We ran DFT (PBEsol) on Pt4CaBa (#216) and found that its total magnetic moment per atom is 0.00 μB per atom.